Relaxed structures from a DFT study of N at the Σ11 (113)[1-10] symmetric tilt grain boundary in fcc Ag

They can include metastable forms and reference structures, such as a clean host or a free molecule. Learned potentials proposed many of the starting structures, and made any amorphous part.

A periodic cell (Ag108N), relaxed in r2SCAN:
109
Lattice="12.3151 0 0 0 12.3151 0 0 0 12.3151" pbc="T T T"
Ag 2.059 8.211 1.903
Ag 2.05 0.033 2.034
Ag 6.162 0.009 2.046
Ag 10.26 0.01 2.047
Ag 4.113 2.055 2.045
Ag 12.308 2.062 2.044
Ag 2.054 4.086 2.035
Ag 6.162 4.104 2.047
Ag 10.257 4.108 2.048
Ag 4.121 6.149 2.04
Ag 8.209 6.156 2.045
Ag 12.302 6.151 2.04
Ag 6.181 8.215 2.035
Ag 10.235 8.214 2.034
Ag 4.117 10.279 2.038
Ag 8.21 10.274 2.045
Ag 12.303 10.28 2.041
Ag 8.211 2.058 2.052
Ag 4.121 0.028 4.108
Ag 8.211 0.015 4.106
Ag 12.298 0.036 4.106
Ag 2.053 2.058 4.107
Ag 6.166 2.056 4.108
Ag 10.255 2.059 4.105
Ag 4.124 4.079 4.107
Ag 8.211 4.101 4.107
Ag 12.3 4.088 4.105
Ag 2.06 6.016 4.109
Ag 6.183 6.146 4.108
Ag 10.237 6.146 4.107
N 2.054 8.215 4.107
Ag 4.254 8.216 4.111
Ag 8.211 8.215 4.107
Ag 12.168 8.214 4.102
Ag 6.184 10.285 4.107
Ag 10.239 10.284 4.105
Ag 2.046 10.414 4.104
Ag 2.052 0.029 6.178
Ag 6.164 0.007 6.166
Ag 10.259 0.011 6.167
Ag 4.113 2.053 6.169
Ag 8.211 2.057 6.162
Ag 12.309 2.06 6.168
Ag 2.056 4.083 6.179
Ag 6.161 4.106 6.167
Ag 10.258 4.106 6.167
Ag 4.118 6.15 6.173
Ag 8.212 6.157 6.169
Ag 12.304 6.152 6.175
Ag 6.186 8.216 6.18
Ag 10.241 8.216 6.178
Ag 4.119 10.279 6.174
Ag 8.213 10.274 6.169
Ag 12.3 10.281 6.174
Ag 2.046 8.22 6.311
Ag 4.112 0.008 8.217
Ag 8.211 0.008 8.217
Ag 12.31 0.009 8.218
Ag 2.053 2.057 8.22
Ag 6.162 2.055 8.216
Ag 10.259 2.058 8.218
Ag 4.111 4.104 8.216
Ag 8.21 4.108 8.216
Ag 12.312 4.105 8.218
Ag 2.053 6.146 8.237
Ag 6.162 6.159 8.216
Ag 10.261 6.16 8.218
Ag 4.123 8.218 8.235
Ag 8.212 8.215 8.222
Ag 12.297 8.217 8.241
Ag 2.052 10.286 8.24
Ag 6.164 10.271 8.216
Ag 10.259 10.272 8.219
Ag 2.052 0.016 10.265
Ag 6.162 0.007 10.265
Ag 10.259 0.009 10.266
Ag 4.108 2.057 10.263
Ag 8.21 2.058 10.264
Ag 12.313 2.059 10.266
Ag 2.054 4.099 10.264
Ag 6.162 4.107 10.263
Ag 10.259 4.108 10.263
Ag 4.115 6.155 10.26
Ag 8.211 6.16 10.264
Ag 12.307 6.156 10.265
Ag 2.053 8.215 10.264
Ag 6.167 8.216 10.263
Ag 10.254 8.215 10.265
Ag 4.114 10.274 10.264
Ag 8.21 10.271 10.265
Ag 12.306 10.275 10.269
Ag 4.109 0.01 12.311
Ag 8.211 0.008 12.313
Ag 12.31 0.011 12.312
Ag 2.053 2.058 12.309
Ag 6.162 2.057 12.311
Ag 10.259 2.06 12.313
Ag 4.111 4.106 12.311
Ag 8.211 4.108 12.312
Ag 12.309 4.108 12.311
Ag 2.054 6.145 12.289
Ag 6.162 6.159 12.31
Ag 10.257 6.16 12.312
Ag 4.125 8.214 12.288
Ag 8.21 8.216 12.307
Ag 12.298 8.212 12.294
Ag 2.054 10.284 12.292
Ag 6.161 10.271 12.311
Ag 10.259 10.272 12.313

A periodic cell (Ag108N), relaxed in r2SCAN:
109
Lattice="12.3151 0 0 0 12.3151 0 0 0 12.3151" pbc="T T T"
N 1.014 1.031 1.047
Ag 6.161 -0.001 2.057
Ag 10.245 0.003 2.058
Ag 4.124 2.057 2.058
Ag 8.209 2.058 2.057
Ag 2.057 4.126 2.057
Ag 6.162 4.11 2.055
Ag 10.203 4.169 2.069
Ag 4.108 6.165 2.057
Ag 8.196 6.174 2.059
Ag 12.313 6.162 2.056
Ag 2.056 8.211 2.055
Ag 6.171 8.198 2.058
Ag 10.26 8.207 2.057
Ag 0 10.248 2.057
Ag 4.165 10.205 2.07
Ag 8.206 10.263 2.058
Ag 12.142 2.237 2.237
Ag 2.228 12.145 2.218
Ag 8.207 0 4.112
Ag 12.311 0 4.126
Ag 2.059 2.059 4.126
Ag 6.164 2.057 4.111
Ag 4.104 4.101 4.102
Ag 8.191 4.121 4.121
Ag 2.058 6.166 4.11
Ag 6.156 6.156 4.112
Ag 10.249 6.181 4.122
Ag 4.119 8.191 4.121
Ag 8.213 8.216 4.112
Ag 12.313 8.207 4.111
Ag 6.176 10.252 4.121
Ag 10.268 10.271 4.104
Ag 10.203 2.07 4.169
Ag 12.3 4.17 4.173
Ag 2.066 10.207 4.163
Ag 4.164 12.304 4.164
Ag 2.054 0.001 6.159
Ag 10.259 0 6.165
Ag 4.111 2.059 6.163
Ag 8.196 2.057 6.172
Ag 12.313 2.057 6.162
Ag 2.058 4.11 6.163
Ag 6.156 4.11 6.158
Ag 10.247 4.122 6.18
Ag 4.11 6.155 6.156
Ag 8.205 6.165 6.165
Ag 12.312 6.177 6.174
Ag 2.058 8.199 6.171
Ag 6.163 8.208 6.163
Ag 10.259 8.216 6.158
Ag 4.117 10.251 6.174
Ag 8.213 10.261 6.157
Ag 12.313 10.262 6.163
Ag 6.172 12.314 6.171
Ag 4.111 0 8.201
Ag 8.198 -0.001 8.199
Ag 2.057 2.057 8.207
Ag 6.168 2.057 8.198
Ag 10.258 2.058 8.204
Ag 4.118 4.12 8.194
Ag 8.212 4.112 8.213
Ag 12.311 4.111 8.205
Ag 2.056 6.173 8.198
Ag 6.162 6.163 8.206
Ag 10.258 6.16 8.214
Ag 4.111 8.213 8.21
Ag 8.206 8.21 8.205
Ag 12.311 8.202 8.199
Ag 2.057 10.261 8.203
Ag 6.156 10.261 8.21
Ag 10.25 10.253 8.193
Ag 12.312 12.314 8.208
Ag 4.161 2.069 10.204
Ag 12.312 2.058 10.24
Ag 6.174 4.118 10.249
Ag 2.064 4.16 10.206
Ag 4.115 6.176 10.249
Ag 10.25 8.196 10.249
Ag 12.301 10.212 10.205
Ag 8.192 10.253 10.248
Ag 2.06 12.31 10.238
Ag 10.205 12.302 10.204
Ag 6.164 0 10.257
Ag 8.204 2.057 10.258
Ag 10.265 4.105 10.265
Ag 8.212 6.159 10.257
Ag 12.313 6.167 10.258
Ag 2.055 8.206 10.258
Ag 6.156 8.213 10.257
Ag 4.103 10.267 10.261
Ag 2.213 2.208 12.142
Ag 12.148 12.158 12.139
Ag 8.209 0 12.312
Ag 6.159 2.057 12.312
Ag 10.244 2.061 12.311
Ag 8.205 4.11 12.31
Ag 12.309 4.128 12.31
Ag 4.157 4.158 12.303
Ag 2.054 6.16 12.313
Ag 6.169 6.172 12.31
Ag 10.26 6.168 12.31
Ag 4.108 8.204 12.31
Ag 8.198 8.2 12.311
Ag 12.313 8.213 12.312
Ag 2.06 10.245 12.308
Ag 10.208 10.211 12.303
Ag 6.165 10.261 12.31
Ag 4.127 12.312 12.308

A periodic cell (Ag107N), relaxed in r2SCAN:
108
Lattice="12.3151 0 0 0 12.3151 0 0 0 12.3151" pbc="T T T"
N 8.21 1.827 0.011
Ag 2.05 2.034 0.002
Ag 10.369 2.012 0.005
Ag 0.015 4.094 0.002
Ag 4.088 4.091 0
Ag 6.161 6.149 0.001
Ag 10.252 6.141 0.003
Ag 2.051 6.151 0.001
Ag 4.11 8.201 0.002
Ag 8.208 8.218 0.003
Ag 12.304 8.197 0.003
Ag 2.049 10.243 0.004
Ag 6.181 10.286 0.001
Ag 10.237 10.28 0.004
Ag 0.014 12.289 0.005
Ag 4.083 12.287 0.001
Ag 6.166 8.214 2.046
Ag 10.249 8.208 2.046
Ag 8.209 10.281 2.035
Ag 10.249 12.3 2.046
Ag 0.02 2.038 2.068
Ag 4.087 2.038 2.066
Ag 2.053 4.103 2.061
Ag 6.142 4.091 2.066
Ag 10.272 4.089 2.065
Ag 8.207 6.141 2.051
Ag 4.109 6.154 2.054
Ag 12.308 6.151 2.053
Ag 2.049 8.202 2.051
Ag 4.112 10.255 2.054
Ag 12.302 10.255 2.053
Ag 2.052 12.295 2.062
Ag 6.164 12.299 2.05
Ag 8.199 2.02 2.17
Ag 2.052 2.041 4.113
Ag 6.142 2.039 4.132
Ag 10.271 2.04 4.124
Ag 0.001 4.096 4.109
Ag 4.101 4.097 4.112
Ag 8.206 4.096 4.129
Ag 2.05 6.151 4.107
Ag 6.158 6.152 4.104
Ag 10.259 6.151 4.103
Ag 4.108 8.203 4.104
Ag 8.208 8.198 4.101
Ag 12.308 8.201 4.102
Ag 2.049 10.248 4.105
Ag 6.16 10.254 4.1
Ag 10.256 10.253 4.097
Ag -0.001 12.301 4.108
Ag 4.102 12.302 4.112
Ag 8.206 12.291 4.125
Ag 0.003 2.041 6.158
Ag 4.097 2.04 6.162
Ag 8.208 2.035 6.161
Ag 2.05 4.099 6.16
Ag 6.147 4.103 6.167
Ag 10.267 4.103 6.16
Ag 4.104 6.153 6.162
Ag 8.207 6.152 6.162
Ag 12.312 6.15 6.161
Ag 2.05 8.199 6.159
Ag 6.158 8.203 6.161
Ag 10.257 8.201 6.159
Ag 4.103 10.248 6.158
Ag 8.208 10.243 6.159
Ag 12.31 10.247 6.157
Ag 2.05 12.299 6.158
Ag 6.148 12.295 6.162
Ag 10.268 12.294 6.154
Ag 2.047 2.04 8.206
Ag 6.146 2.034 8.197
Ag 10.272 2.035 8.19
Ag 4.101 4.097 8.212
Ag 8.208 4.093 8.198
Ag 12.312 4.096 8.209
Ag 2.05 6.151 8.213
Ag 6.157 6.154 8.219
Ag 10.256 6.153 8.217
Ag 4.106 8.204 8.217
Ag 8.206 8.2 8.219
Ag 12.308 8.201 8.215
Ag 2.049 10.248 8.212
Ag 6.157 10.256 8.219
Ag 10.257 10.253 8.219
Ag 0 12.301 8.207
Ag 4.097 12.301 8.209
Ag 8.211 12.286 8.192
Ag 8.216 2.002 10.158
Ag 0.013 2.035 10.252
Ag 4.08 2.035 10.25
Ag 2.049 4.101 10.258
Ag 6.146 4.089 10.255
Ag 10.268 4.09 10.252
Ag 8.204 6.146 10.268
Ag 4.109 6.153 10.265
Ag 12.306 6.153 10.265
Ag 2.05 8.203 10.269
Ag 6.164 8.217 10.274
Ag 10.249 8.21 10.274
Ag 4.109 10.256 10.267
Ag 8.208 10.284 10.287
Ag 12.303 10.252 10.266
Ag 2.046 12.295 10.258
Ag 6.158 12.295 10.267
Ag 10.257 12.294 10.271
Ag 6.049 2.004 12.311
Ag 8.2 4.111 12.313

A periodic cell (Ag110N), relaxed in r2SCAN with the first 15 atoms held:
111
Lattice="7.2568 4.8136 0 -7.2568 4.8136 0 0 0 27.5464" pbc="T T T"
Ag -2.177 2.419 0
Ag 0.725 2.419 0
Ag 3.628 2.42 0
Ag -0.726 7.233 0
Ag 2.177 7.233 0
Ag -5.08 5.034 1.37
Ag -2.177 5.034 1.37
Ag 0.726 5.034 1.37
Ag 3.628 5.034 1.37
Ag 6.531 5.034 1.37
Ag -5.08 5.034 26.176
Ag -2.177 5.034 26.176
Ag 0.726 5.034 26.176
Ag 3.628 5.034 26.176
Ag 6.531 5.034 26.176
Ag -3.627 2.833 2.517
Ag -0.724 2.833 2.517
Ag 2.177 2.833 2.517
Ag -2.178 7.646 2.517
Ag 0.725 7.646 2.517
Ag 0.728 0.647 3.812
Ag -3.63 5.461 3.812
Ag -0.725 5.461 3.814
Ag 2.177 5.463 3.809
Ag 5.08 5.461 3.814
Ag -2.177 3.264 5.008
Ag 0.725 3.263 5.008
Ag 3.63 3.263 5.008
Ag -0.725 8.078 5.008
Ag 2.177 8.075 5.011
Ag -0.724 1.08 6.269
Ag -5.079 5.895 6.272
Ag -2.178 5.893 6.269
Ag 0.726 5.892 6.271
Ag 3.629 5.892 6.271
Ag -3.628 3.702 7.479
Ag -0.727 3.7 7.481
Ag 2.178 3.701 7.473
Ag 5.082 3.7 7.481
Ag 0.726 8.516 7.479
Ag -2.18 1.516 8.736
Ag 0.723 1.516 8.745
Ag -3.624 6.33 8.745
Ag -0.722 6.33 8.736
Ag 2.178 6.328 8.741
Ag -5.079 4.131 9.939
Ag -2.175 4.134 9.945
Ag 0.726 4.131 9.938
Ag 3.629 4.131 9.938
Ag -0.726 8.948 9.945
Ag -0.737 1.953 11.231
Ag 2.177 1.968 11.206
Ag -2.165 6.766 11.231
Ag 0.727 6.758 11.234
Ag 3.628 6.758 11.234
Ag -6.575 4.539 12.362
Ag -3.584 4.539 12.362
Ag -0.719 4.558 12.398
Ag 2.178 4.567 12.386
Ag 5.074 4.558 12.398
Ag -2.188 2.345 13.777
Ag 0.67 2.452 13.772
Ag 3.684 2.452 13.772
N -5.079 5.547 13.788
Ag 2.177 7.103 13.777
Ag -0.714 7.159 13.777
Ag -6.579 4.53 15.193
Ag -3.581 4.529 15.193
Ag -0.718 4.559 15.154
Ag 2.177 4.563 15.16
Ag 5.071 4.559 15.154
Ag -0.736 1.952 16.317
Ag 2.177 1.962 16.343
Ag -2.167 6.765 16.317
Ag 0.727 6.753 16.319
Ag 3.627 6.752 16.319
Ag -5.08 4.126 17.613
Ag -2.174 4.131 17.608
Ag 0.725 4.127 17.61
Ag 3.628 4.127 17.61
Ag -0.73 8.945 17.607
Ag -2.18 1.512 18.813
Ag 0.722 1.513 18.804
Ag -3.625 6.327 18.804
Ag -0.723 6.326 18.813
Ag 2.177 6.325 18.81
Ag -3.629 3.699 20.07
Ag -0.726 3.699 20.069
Ag 2.177 3.7 20.076
Ag 5.08 3.699 20.069
Ag 0.725 8.513 20.07
Ag -0.723 1.077 21.279
Ag -5.08 5.893 21.276
Ag -2.18 5.891 21.279
Ag 0.725 5.89 21.278
Ag 3.628 5.89 21.278
Ag -2.179 3.262 22.54
Ag 0.725 3.262 22.539
Ag 3.629 3.262 22.539
Ag -0.725 8.075 22.54
Ag 2.177 8.074 22.539
Ag 0.729 0.646 23.735
Ag -3.632 5.459 23.735
Ag -0.726 5.461 23.734
Ag 2.177 5.462 23.736
Ag 5.08 5.461 23.734
Ag -3.628 2.832 25.03
Ag -0.723 2.829 25.03
Ag 2.177 2.833 25.029
Ag -2.18 7.643 25.03
Ag 0.725 7.646 25.03

A periodic cell (Ag110N), relaxed in r2SCAN with the first 15 atoms held:
111
Lattice="7.2568 4.8136 0 -7.2568 4.8136 0 0 0 27.5464" pbc="T T T"
Ag -2.177 2.419 0
Ag 0.725 2.419 0
Ag 3.628 2.42 0
Ag -0.726 7.233 0
Ag 2.177 7.233 0
Ag -5.08 5.034 1.37
Ag -2.177 5.034 1.37
Ag 0.726 5.034 1.37
Ag 3.628 5.034 1.37
Ag 6.531 5.034 1.37
Ag -5.08 5.034 26.176
Ag -2.177 5.034 26.176
Ag 0.726 5.034 26.176
Ag 3.628 5.034 26.176
Ag 6.531 5.034 26.176
Ag -3.628 2.834 2.513
Ag -0.727 2.835 2.514
Ag 2.176 2.834 2.515
Ag -2.177 7.648 2.515
Ag 0.727 7.649 2.514
Ag 0.725 0.656 3.809
Ag -3.628 5.468 3.804
Ag -0.725 5.469 3.809
Ag 2.178 5.468 3.81
Ag 5.078 5.468 3.81
Ag -2.176 3.272 4.999
Ag 0.726 3.273 5.004
Ag 3.628 3.274 5.003
Ag -0.726 8.086 5.004
Ag 2.176 8.086 4.999
Ag -0.727 1.091 6.266
Ag -5.076 5.906 6.259
Ag -2.181 5.906 6.259
Ag 0.727 5.905 6.266
Ag 3.628 5.908 6.268
Ag -3.628 3.711 7.463
Ag -0.729 3.715 7.468
Ag 2.179 3.718 7.472
Ag 5.077 3.718 7.472
Ag 0.729 8.528 7.468
Ag -2.174 1.531 8.739
Ag 0.735 1.537 8.721
Ag -3.628 6.345 8.732
Ag 2.174 6.345 8.739
Ag -0.735 6.35 8.721
Ag -5.07 4.141 9.923
Ag -2.187 4.141 9.923
Ag 3.628 4.148 9.938
Ag 0.71 4.157 9.921
Ag -0.711 8.971 9.921
Ag 2.181 1.95 11.217
Ag -0.7 1.99 11.221
Ag -2.181 6.763 11.217
Ag 0.7 6.803 11.221
Ag 3.628 6.765 11.221
Ag 2.044 4.593 12.326
Ag 5.213 4.593 12.326
Ag -3.629 4.521 12.389
Ag -6.487 4.578 12.394
Ag -0.77 4.578 12.394
Ag 0.702 2.341 13.776
Ag -2.165 2.394 13.774
N 3.628 4.345 13.781
Ag -3.629 6.966 13.773
Ag -0.702 7.155 13.776
Ag 2.164 7.208 13.774
Ag -3.628 4.524 15.162
Ag -6.486 4.58 15.157
Ag -0.771 4.58 15.157
Ag 2.038 4.595 15.225
Ag 5.218 4.595 15.225
Ag -0.701 1.992 16.33
Ag 2.185 1.951 16.331
Ag -2.185 6.764 16.331
Ag 0.701 6.806 16.33
Ag 3.628 6.766 16.33
Ag -5.071 4.143 17.626
Ag -2.186 4.143 17.626
Ag 3.628 4.148 17.611
Ag 0.71 4.159 17.63
Ag -0.71 8.972 17.63
Ag -2.174 1.533 18.812
Ag 0.734 1.538 18.827
Ag -3.628 6.346 18.818
Ag 2.174 6.346 18.812
Ag -0.734 6.351 18.827
Ag -3.628 3.714 20.085
Ag -0.729 3.715 20.08
Ag 2.18 3.719 20.075
Ag 5.077 3.719 20.075
Ag 0.729 8.529 20.08
Ag -0.728 1.091 21.285
Ag -5.077 5.905 21.289
Ag -2.18 5.905 21.289
Ag 0.728 5.904 21.285
Ag 3.628 5.909 21.282
Ag -2.176 3.273 22.547
Ag 0.728 3.273 22.543
Ag 3.628 3.273 22.545
Ag -0.728 8.087 22.543
Ag 2.176 8.087 22.547
Ag 0.725 0.654 23.738
Ag -3.628 5.468 23.742
Ag -0.725 5.468 23.738
Ag 2.179 5.467 23.738
Ag 5.078 5.467 23.738
Ag -3.628 2.834 25.033
Ag -0.726 2.834 25.034
Ag 2.177 2.834 25.033
Ag -2.177 7.648 25.033
Ag 0.726 7.647 25.034

A periodic cell (Ag110N), relaxed in r2SCAN with the first 15 atoms held:
111
Lattice="7.2568 4.8136 0 -7.2568 4.8136 0 0 0 27.5464" pbc="T T T"
Ag -2.177 2.419 0
Ag 0.725 2.419 0
Ag 3.628 2.42 0
Ag -0.726 7.233 0
Ag 2.177 7.233 0
Ag -5.08 5.034 1.37
Ag -2.177 5.034 1.37
Ag 0.726 5.034 1.37
Ag 3.628 5.034 1.37
Ag 6.531 5.034 1.37
Ag -5.08 5.034 26.176
Ag -2.177 5.034 26.176
Ag 0.726 5.034 26.176
Ag 3.628 5.034 26.176
Ag 6.531 5.034 26.176
Ag -3.629 2.829 2.518
Ag -0.725 2.831 2.515
Ag 2.175 2.831 2.515
Ag -2.177 7.643 2.518
Ag 0.725 7.642 2.515
Ag 0.725 0.645 3.807
Ag -3.629 5.458 3.805
Ag -0.725 5.456 3.808
Ag 2.175 5.456 3.808
Ag 5.08 5.458 3.805
Ag -2.176 3.257 5.002
Ag 0.725 3.258 5.006
Ag 3.626 3.257 5.002
Ag -0.725 8.07 5.001
Ag 2.175 8.07 5.001
Ag -0.729 1.069 6.26
Ag -5.079 5.883 6.26
Ag -2.177 5.885 6.261
Ag 0.725 5.882 6.267
Ag 3.626 5.885 6.261
Ag -3.631 3.688 7.469
Ag -0.728 3.689 7.476
Ag 2.177 3.689 7.476
Ag 5.08 3.688 7.469
Ag 0.724 8.5 7.474
Ag -2.181 1.505 8.727
Ag 0.724 1.5 8.716
Ag -3.627 6.318 8.727
Ag -0.727 6.313 8.732
Ag 2.175 6.313 8.733
Ag -5.079 4.115 9.924
Ag -2.186 4.123 9.928
Ag 0.724 4.112 9.931
Ag 3.635 4.123 9.928
Ag -0.729 8.929 9.924
Ag -0.741 1.925 11.197
Ag 2.189 1.925 11.197
Ag 0.724 6.742 11.222
Ag -2.173 6.76 11.222
Ag 3.621 6.76 11.222
Ag -6.533 4.531 12.364
Ag -0.729 4.547 12.356
Ag 2.176 4.547 12.356
Ag -3.621 4.564 12.385
Ag 5.068 4.563 12.385
Ag 0.725 2.262 13.601
Ag -2.204 2.35 13.749
Ag -3.601 7.163 13.749
Ag -0.722 7.199 13.744
Ag 2.174 7.2 13.744
Ag -6.528 4.558 15.137
Ag -3.673 4.57 15.135
Ag 5.131 4.57 15.135
Ag -0.893 4.683 15.099
Ag 2.35 4.683 15.098
N 0.729 3.279 15.538
Ag -2.179 6.812 16.325
Ag 0.728 6.788 16.297
Ag 3.634 6.812 16.325
Ag -0.801 1.905 16.369
Ag 2.256 1.904 16.37
Ag -5.083 4.146 17.623
Ag -2.19 4.171 17.621
Ag 0.728 4.202 17.644
Ag 3.646 4.171 17.621
Ag -0.718 8.96 17.622
Ag -2.185 1.541 18.836
Ag 0.728 1.537 18.835
Ag -3.616 6.354 18.836
Ag -0.722 6.361 18.824
Ag 2.177 6.361 18.824
Ag -3.626 3.724 20.09
Ag -0.725 3.729 20.077
Ag 2.18 3.729 20.077
Ag 5.081 3.724 20.09
Ag 0.727 8.545 20.088
Ag -0.726 1.105 21.293
Ag -5.077 5.919 21.293
Ag -2.172 5.915 21.298
Ag 0.727 5.916 21.294
Ag 3.627 5.915 21.298
Ag -0.724 8.093 22.549
Ag 2.177 8.093 22.549
Ag -2.173 3.28 22.553
Ag 0.727 3.281 22.55
Ag 3.626 3.28 22.553
Ag 0.726 0.657 23.74
Ag -3.63 5.471 23.741
Ag -0.724 5.471 23.741
Ag 2.177 5.471 23.741
Ag 5.083 5.472 23.741
Ag -3.627 2.837 25.031
Ag -0.723 2.836 25.034
Ag 2.175 2.836 25.034
Ag -2.177 7.65 25.031
Ag 0.726 7.652 25.034

A periodic cell (Ag110N), relaxed in r2SCAN with the first 15 atoms held:
111
Lattice="7.2568 4.8136 0 -7.2568 4.8136 0 0 0 27.5464" pbc="T T T"
Ag -2.177 2.419 0
Ag 0.725 2.419 0
Ag 3.628 2.42 0
Ag -0.726 7.233 0
Ag 2.177 7.233 0
Ag -5.08 5.034 1.37
Ag -2.177 5.034 1.37
Ag 0.726 5.034 1.37
Ag 3.628 5.034 1.37
Ag 6.531 5.034 1.37
Ag -5.08 5.034 26.176
Ag -2.177 5.034 26.176
Ag 0.726 5.034 26.176
Ag 3.628 5.034 26.176
Ag 6.531 5.034 26.176
Ag -3.633 2.837 2.511
Ag -0.726 2.836 2.514
Ag 2.177 2.836 2.514
Ag 0.725 7.649 2.516
Ag -2.173 7.65 2.511
Ag 0.725 0.658 3.8
Ag -3.626 5.473 3.795
Ag -0.723 5.471 3.806
Ag 2.174 5.472 3.806
Ag 5.077 5.474 3.795
Ag -2.179 3.281 4.984
Ag 0.725 3.278 4.993
Ag 3.629 3.281 4.984
Ag -0.728 8.096 4.996
Ag 2.179 8.096 4.996
Ag -0.739 1.097 6.242
Ag -5.067 5.91 6.242
Ag -2.181 5.914 6.25
Ag 0.725 5.919 6.254
Ag 3.632 5.914 6.251
Ag -3.614 3.713 7.461
Ag -0.732 3.732 7.454
Ag 2.182 3.733 7.454
Ag 5.064 3.713 7.46
Ag 0.725 8.525 7.462
Ag 0.725 1.606 8.616
Ag -2.189 1.533 8.745
Ag -3.618 6.347 8.744
Ag -0.727 6.323 8.732
Ag 2.177 6.323 8.732
Ag -4.985 4.06 9.914
Ag -0.822 8.873 9.914
Ag -2.158 4.147 9.955
Ag 3.607 4.147 9.955
Ag 0.725 4.151 9.964
N 0.724 0.664 10.605
Ag 2.281 2.027 11.35
Ag -2.159 6.753 11.274
Ag 0.725 6.751 11.262
Ag 3.609 6.753 11.274
Ag -0.832 2.028 11.35
Ag -3.605 4.545 12.438
Ag 5.055 4.545 12.438
Ag -0.721 4.587 12.451
Ag 2.171 4.586 12.451
Ag -6.532 4.479 12.557
Ag -2.196 2.358 13.837
Ag 0.725 2.374 13.849
Ag -3.61 7.172 13.836
Ag -0.722 7.159 13.836
Ag 2.173 7.159 13.836
Ag -6.531 4.545 15.242
Ag -3.64 4.562 15.184
Ag -0.733 4.55 15.193
Ag 2.184 4.55 15.193
Ag 5.091 4.562 15.184
Ag -0.729 1.942 16.347
Ag 2.18 1.942 16.347
Ag -2.176 6.756 16.345
Ag 3.627 6.756 16.345
Ag 0.726 6.738 16.356
Ag -5.076 4.121 17.647
Ag -2.182 4.127 17.628
Ag 0.726 4.124 17.632
Ag 3.633 4.127 17.628
Ag -0.729 8.935 17.647
Ag -2.176 1.509 18.826
Ag 0.726 1.51 18.823
Ag -3.629 6.323 18.826
Ag -0.728 6.32 18.828
Ag 2.179 6.32 18.828
Ag -3.626 3.693 20.09
Ag -0.725 3.695 20.082
Ag 2.176 3.695 20.082
Ag 5.077 3.692 20.09
Ag 0.726 8.504 20.092
Ag -0.724 1.075 21.29
Ag -5.082 5.888 21.29
Ag -2.177 5.889 21.294
Ag 0.726 5.887 21.291
Ag 3.628 5.889 21.294
Ag 0.726 3.259 22.549
Ag -2.174 3.259 22.553
Ag 3.625 3.259 22.553
Ag -0.725 8.074 22.555
Ag 2.177 8.074 22.555
Ag 0.726 0.647 23.744
Ag -3.63 5.458 23.741
Ag -0.725 5.458 23.742
Ag 2.176 5.458 23.742
Ag 5.082 5.458 23.741
Ag -3.628 2.831 25.036
Ag -0.723 2.831 25.036
Ag 2.175 2.831 25.036
Ag -2.178 7.645 25.036
Ag 0.726 7.646 25.037

A periodic cell (Ag110N), relaxed in r2SCAN with the first 15 atoms held:
111
Lattice="7.2568 4.8136 0 -7.2568 4.8136 0 0 0 27.5464" pbc="T T T"
Ag -2.177 2.419 0
Ag 0.725 2.419 0
Ag 3.628 2.42 0
Ag -0.726 7.233 0
Ag 2.177 7.233 0
Ag -5.08 5.034 1.37
Ag -2.177 5.034 1.37
Ag 0.726 5.034 1.37
Ag 3.628 5.034 1.37
Ag 6.531 5.034 1.37
Ag -5.08 5.034 26.176
Ag -2.177 5.034 26.176
Ag 0.726 5.034 26.176
Ag 3.628 5.034 26.176
Ag 6.531 5.034 26.176
Ag -3.628 2.841 2.512
Ag -0.726 2.841 2.511
Ag 2.177 2.841 2.513
Ag -2.176 7.655 2.511
Ag 0.726 7.654 2.512
Ag 0.726 0.668 3.804
Ag -3.628 5.482 3.804
Ag -0.728 5.484 3.804
Ag 2.178 5.484 3.803
Ag 5.083 5.484 3.803
Ag -2.177 3.293 4.996
Ag 0.727 3.295 4.992
Ag 3.628 3.295 4.992
Ag -0.724 8.107 4.996
Ag 2.178 8.112 4.999
Ag 0.727 5.937 6.25
Ag 3.629 5.937 6.25
Ag -0.716 1.123 6.255
Ag -5.079 5.94 6.256
Ag -2.185 5.936 6.255
Ag -0.723 3.754 7.45
Ag 5.08 3.754 7.45
Ag -3.631 3.758 7.465
Ag 2.178 3.757 7.457
Ag 0.731 8.571 7.464
Ag -2.169 1.584 8.696
Ag 0.736 1.587 8.738
Ag -3.635 6.401 8.738
Ag -0.73 6.397 8.696
Ag 2.179 6.396 8.715
Ag -5.078 4.238 9.928
Ag -2.163 4.211 9.908
Ag 0.716 4.198 9.906
Ag 3.642 4.198 9.905
Ag -0.736 9.025 9.908
Ag 0.698 6.877 11.149
Ag 3.66 6.878 11.149
Ag -0.741 1.998 11.202
Ag -2.158 6.811 11.202
Ag 2.179 2.019 11.266
Ag 2.181 4.867 12.242
Ag -6.535 4.58 12.395
Ag -3.619 4.58 12.395
Ag -0.752 4.6 12.385
Ag 5.111 4.6 12.385
N 2.176 3.035 13.3
Ag -2.325 2.331 13.771
Ag -0.579 7.144 13.771
Ag 2.176 7.237 13.77
Ag 0.354 2.166 13.877
Ag -3.258 6.981 13.876
Ag 2.173 4.519 15.064
Ag -6.527 4.492 15.206
Ag -3.638 4.492 15.206
Ag -0.78 4.538 15.155
Ag 5.127 4.538 15.155
Ag 2.175 1.901 16.32
Ag 0.751 6.689 16.329
Ag 3.598 6.689 16.329
Ag -0.779 1.911 16.394
Ag -2.128 6.725 16.394
Ag -5.082 4.099 17.637
Ag -2.183 4.096 17.642
Ag 0.731 4.097 17.576
Ag 3.619 4.097 17.576
Ag -0.724 8.909 17.642
Ag -2.198 1.481 18.84
Ag 0.726 1.495 18.817
Ag -3.633 6.308 18.817
Ag -0.709 6.294 18.84
Ag 2.175 6.298 18.827
Ag -3.633 3.675 20.089
Ag -0.718 3.676 20.075
Ag 2.175 3.682 20.062
Ag 5.068 3.676 20.075
Ag 0.727 8.489 20.089
Ag -0.724 1.059 21.284
Ag -5.081 5.876 21.284
Ag -2.181 5.873 21.284
Ag 0.728 5.871 21.295
Ag 3.623 5.871 21.295
Ag -2.175 3.247 22.544
Ag 0.729 3.247 22.544
Ag 3.623 3.247 22.544
Ag -0.73 8.061 22.544
Ag 2.176 8.065 22.554
Ag 0.725 0.637 23.739
Ag -0.726 5.448 23.74
Ag 2.176 5.45 23.745
Ag 5.079 5.448 23.74
Ag -3.629 5.45 23.739
Ag -3.627 2.828 25.033
Ag -0.725 2.829 25.032
Ag 2.176 2.827 25.033
Ag -2.179 7.642 25.032
Ag 0.723 7.641 25.033
